Calculations on SiO₂ (silica) (No. 122) (external pressure of 8 GPa) with HSE06@PBE yield a calculated band gap E_g of 8.3 eV. In experiments on SiO2 (phase not stated) at ambient pressure, the band gap is 9.0 eV (300 K). Calculations on CaCu₂ZrS₄ (No. 7) with DFT-HSE06 yield a calculated direct band gap of 1.914 eV. With PET-OMat-S (machine-learned potential), we obtain for RuRhCo₂ (No. 12) a bulk modulus K of 180 GPa. Calculations on ZnO (zinc oxide) (No. 136) with revPBE+D3(BJ) yield a lowest Γ-point phonon frequency excluding acoustic modes (imaginary reported as negative) of 37.16 cm-1. With DFT (LDA), we obtain for Mn₄SeTe₃ (No. 99) a net magnetic moment μ of 0.0 Bohr magnetons per atom. With DFT-PBE, we obtain for CuSn₃ (No. 194) (remark: doubtful: it includes the strain energy of another functional's geometry) a formation energy per atom of 0.2 eV/atom. Calculations on VNbCSi (No. 160) with DFT-PBEsol yield a cell volume per atom of 13 Å^3/atom. With DFT-PBEsol, we obtain for NbNiSi (No. 216) (under biaxial strain of -1.5% in the (111) plane) a cell volume per atom of 15 Å^3/atom.